First-principles data

Calculations on NiRuSbO₆ (space group #163) with r2SCAN+U yield a volume of 11.0 Å³/atom. With r²SCAN, we obtain for La2Pd4GaGe3 (space group P-4m2) a volume of 19.4 Å³/atom.